ordered YRh2Sn0.5Ge1.5 in P-4m2, no. 115, 119Sn Mössbauer resonance
functional: r2SCAN
Sn isomer shift relative to CaSnO3 or SnO2: 1.54 mm/s
QS(Sn): 1.08 mm/s
EFG V_zz (Sn): -13.0 ×10²¹ V/m²
EFG asymmetry parameter η at the Sn site: 0.00